Relaxed structures from a DFT study of O on F's site next to a vacancy of F in CaF2 (Fm-3m)

They can include metastable forms, forms that only their symmetry keeps from distorting, and reference structures, such as a clean host or a free molecule. Many lattices were held, and may come from another functional. Learned potentials proposed many of the starting structures, and made any amorphous part.

A supercell with the defect (24 Ca, 46 F and 1 O atoms, charge -1, net moment 1 μB), relaxed in r2SCAN:
71
Lattice="2.7193 5.4386 8.1578 -5.4386 -2.7193 8.1578 10.8771 -2.7193 2.7193" pbc="T T T"
Ca 0.003 -0.002 0.009
Ca 2.727 -0.025 2.744
F -1.311 -1.362 4.09
F 1.384 -1.385 4.094
F 4.114 -1.363 4.075
F 9.523 -1.363 4.095
F 6.809 -1.344 4.069
F 1.366 1.313 4.091
F 4.07 1.364 4.08
Ca 8.17 -2.72 5.438
Ca 0.022 -0.022 5.449
Ca 5.439 0.009 5.432
Ca 2.71 2.726 5.446
F -1.368 -1.357 6.809
F 1.362 -1.36 6.825
F 9.53 -1.374 6.809
F 6.813 -1.345 6.769
F 4.079 -1.246 6.789
F 1.354 1.366 6.809
F 4.077 1.402 6.801
F 6.792 1.365 6.787
Ca 5.382 -2.771 8.067
Ca -0.005 -2.715 8.161
Ca 2.715 0.006 8.161
Ca 8.162 -0.004 8.151
Ca 5.437 2.721 8.156
F 1.373 -4.055 9.507
F 6.787 -4.084 9.526
F -4.072 -1.376 9.533
F -1.371 -1.357 9.526
F 4.057 -1.367 9.508
F 9.527 -1.368 9.519
F 1.335 -1.337 9.529
F 6.81 -1.349 9.509
F 9.504 1.345 9.511
F -1.369 1.367 9.513
F 1.36 1.375 9.526
F 4.077 1.353 9.516
F 6.794 1.366 9.477
F 12.244 1.375 9.526
F 1.375 4.07 9.533
F 4.095 4.065 9.536
F 6.803 4.078 9.516
Ca 2.711 -2.709 10.876
Ca 8.138 -2.702 10.883
Ca -0.028 0.029 10.874
Ca 5.444 -0.019 10.861
Ca 10.86 0.021 10.883
Ca 2.745 2.712 10.902
Ca 8.178 2.714 10.861
F 6.804 1.352 12.139
F 4.062 -1.372 12.229
F 6.777 -1.364 12.242
F 1.338 -1.336 12.234
F 4.086 1.329 12.234
F 1.353 1.367 12.238
F 9.525 1.385 12.243
F -1.365 1.367 12.259
Ca 5.439 -2.732 13.596
Ca 2.711 0 13.59
Ca -0.007 2.728 13.603
Ca 8.073 0.084 13.688
Ca 5.526 2.632 13.685
F 4.066 -1.372 14.927
F 3.964 1.357 14.948
F 6.788 -1.473 14.953
F -1.368 1.366 14.971
F 1.32 1.364 14.959
O 6.799 1.359 15.001
F 9.627 1.366 14.954
Ca 5.491 0.056 16.225

A supercell with the defect (24 Ca, 46 F and 1 O atoms, charge -1, net moment 1 μB), relaxed in HSE06:
71
Lattice="2.7193 5.4386 8.1578 -5.4386 -2.7193 8.1578 10.8771 -2.7193 2.7193" pbc="T T T"
Ca 0.001 -0.001 0.008
Ca 2.727 -0.026 2.745
F -1.31 -1.364 4.092
F 1.386 -1.386 4.094
F 4.114 -1.365 4.075
F 9.522 -1.364 4.091
F 6.811 -1.343 4.071
F 1.364 1.309 4.092
F 4.071 1.366 4.081
Ca 8.17 -2.719 5.438
Ca 0.022 -0.022 5.449
Ca 5.439 0.008 5.433
Ca 2.71 2.727 5.446
F -1.368 -1.356 6.81
F 1.36 -1.358 6.825
F 9.53 -1.373 6.808
F 6.812 -1.346 6.771
F 4.081 -1.245 6.79
F 1.356 1.369 6.809
F 4.076 1.402 6.801
F 6.793 1.365 6.787
Ca 5.377 -2.777 8.068
Ca -0.005 -2.714 8.161
Ca 2.715 0.005 8.161
Ca 8.162 -0.004 8.152
Ca 5.437 2.72 8.156
F 1.373 -4.056 9.507
F 6.782 -4.085 9.527
F -4.072 -1.375 9.533
F -1.374 -1.359 9.526
F 4.056 -1.373 9.507
F 9.527 -1.368 9.517
F 1.335 -1.335 9.53
F 6.812 -1.346 9.511
F 9.505 1.346 9.511
F -1.368 1.367 9.513
F 1.359 1.373 9.526
F 4.079 1.353 9.516
F 6.793 1.365 9.474
F 12.242 1.376 9.527
F 1.376 4.072 9.534
F 4.094 4.065 9.534
F 6.806 4.079 9.516
Ca 2.712 -2.711 10.874
Ca 8.136 -2.701 10.883
Ca -0.028 0.029 10.874
Ca 5.445 -0.02 10.861
Ca 10.859 0.021 10.883
Ca 2.746 2.712 10.903
Ca 8.179 2.714 10.861
F 6.805 1.353 12.138
F 4.064 -1.371 12.228
F 6.775 -1.365 12.243
F 1.339 -1.337 12.234
F 4.084 1.326 12.232
F 1.354 1.368 12.238
F 9.524 1.383 12.242
F -1.366 1.367 12.259
Ca 5.439 -2.731 13.596
Ca 2.712 0 13.59
Ca -0.008 2.729 13.604
Ca 8.071 0.087 13.691
Ca 5.529 2.63 13.687
F 4.065 -1.373 14.928
F 3.964 1.36 14.947
F 6.789 -1.473 14.954
F -1.368 1.367 14.972
F 1.317 1.362 14.958
O 6.799 1.359 15.002
F 9.63 1.368 14.954
Ca 5.496 0.062 16.225

A supercell with the defect (24 Ca, 46 F and 1 O atoms, charge -1, net moment 1 μB), relaxed in PBEsol:
71
Lattice="2.7193 5.4386 8.1578 -5.4386 -2.7193 8.1578 10.8771 -2.7193 2.7193" pbc="T T T"
Ca 2.728 -0.026 2.747
F -1.313 -1.364 4.092
F 1.382 -1.381 4.091
F 4.113 -1.364 4.076
F 9.522 -1.364 4.081
F 6.808 -1.341 4.071
F 1.364 1.314 4.092
F 4.07 1.367 4.081
Ca 8.171 -2.719 5.435
Ca 0.022 -0.022 5.447
Ca 5.438 0.009 5.433
Ca 2.71 2.728 5.446
F -1.369 -1.357 6.809
F 1.359 -1.359 6.825
F 9.531 -1.373 6.804
F 6.813 -1.344 6.767
F 4.08 -1.249 6.789
F 1.357 1.369 6.81
F 4.076 1.4 6.801
F 6.793 1.365 6.788
Ca 5.381 -2.773 8.059
Ca -0.004 -2.714 8.161
Ca 2.714 0.004 8.162
Ca 8.163 -0.005 8.152
Ca 5.44 2.718 8.156
Ca 2.73 5.428 8.172
F 1.379 -4.054 9.507
F 6.778 -4.087 9.527
F -4.071 -1.378 9.535
F -1.374 -1.359 9.527
F 4.054 -1.378 9.507
F 9.528 -1.371 9.515
F 1.334 -1.333 9.531
F 6.815 -1.344 9.513
F 4.078 1.349 9.517
F 9.502 1.342 9.513
F -1.365 1.365 9.509
F 1.359 1.374 9.527
F 6.792 1.365 9.478
F 12.244 1.379 9.526
F 1.379 4.071 9.535
F 4.1 4.059 9.536
F 6.81 4.079 9.517
Ca 2.702 -2.702 10.881
Ca 8.137 -2.701 10.883
Ca -0.031 0.031 10.873
Ca 5.445 -0.022 10.862
Ca 10.859 0.021 10.883
Ca 2.746 2.711 10.905
Ca 8.18 2.713 10.861
F 6.805 1.353 12.144
F 4.061 -1.37 12.229
F 6.774 -1.366 12.243
F 1.334 -1.333 12.237
F 4.084 1.326 12.234
F 1.353 1.37 12.239
F 9.525 1.384 12.243
F -1.368 1.368 12.26
Ca 5.438 -2.732 13.593
Ca 2.711 0.002 13.591
Ca -0.009 2.729 13.604
Ca 8.069 0.089 13.694
Ca 5.53 2.629 13.69
F 4.063 -1.374 14.925
F 3.968 1.359 14.946
F 6.788 -1.468 14.952
F -1.364 1.365 14.972
F 1.32 1.363 14.959
O 6.799 1.359 15.003
F 9.627 1.37 14.953
Ca 5.493 0.058 16.216

A supercell with the defect (24 Ca, 46 F and 1 O atoms, charge -1, net moment 1 μB), relaxed in RPBE:
71
Lattice="2.7193 5.4386 8.1578 -5.4386 -2.7193 8.1578 10.8771 -2.7193 2.7193" pbc="T T T"
Ca 2.726 -0.027 2.744
F -1.311 -1.363 4.091
F 1.389 -1.388 4.096
F 4.113 -1.367 4.076
F 9.521 -1.363 4.07
F 6.812 -1.348 4.068
F 1.364 1.312 4.092
F 4.071 1.365 4.081
Ca 8.167 -2.719 5.438
Ca 0.022 -0.022 5.448
Ca 5.443 0.006 5.431
Ca 2.711 2.729 5.446
F -1.377 -1.356 6.811
F 1.358 -1.357 6.822
F 9.53 -1.372 6.8
F 6.809 -1.349 6.774
F 4.078 -1.248 6.791
F 1.356 1.377 6.811
F 4.076 1.402 6.801
F 6.793 1.365 6.786
Ca 5.367 -2.787 8.083
Ca -0.004 -2.713 8.16
Ca 2.714 0.004 8.16
Ca 8.162 -0.004 8.151
Ca 5.436 2.723 8.156
F 1.392 -4.06 9.505
F 6.762 -4.079 9.526
F -4.073 -1.373 9.533
F -1.373 -1.358 9.526
F 4.06 -1.392 9.506
F 9.528 -1.37 9.515
F 1.338 -1.338 9.526
F 6.81 -1.349 9.513
F 4.078 1.345 9.516
F 9.507 1.347 9.513
F -1.37 1.371 9.515
F 1.359 1.373 9.526
F 6.792 1.366 9.477
F 12.237 1.397 9.526
F 1.374 4.073 9.532
F 4.093 4.065 9.531
F 6.814 4.08 9.516
Ca 5.425 -5.424 10.871
Ca 2.727 -2.727 10.86
Ca 8.135 -2.699 10.886
Ca -0.026 0.027 10.874
Ca 5.445 -0.022 10.861
Ca 10.857 0.023 10.886
Ca 2.746 2.713 10.902
Ca 8.18 2.713 10.861
F 6.805 1.353 12.144
F 4.067 -1.374 12.226
F 6.778 -1.362 12.247
F 1.342 -1.342 12.229
F 4.087 1.326 12.234
F 1.354 1.368 12.239
F 9.521 1.38 12.247
F -1.366 1.367 12.257
Ca 5.439 -2.728 13.596
Ca 2.714 -0.004 13.589
Ca -0.009 2.728 13.604
Ca 8.07 0.088 13.696
Ca 5.531 2.628 13.691
F 4.068 -1.37 14.932
F 3.968 1.362 14.948
F 6.79 -1.468 14.957
F -1.371 1.371 14.969
F 1.318 1.362 14.958
O 6.8 1.359 15.01
F 9.627 1.367 14.957
Ca 5.506 0.072 16.241
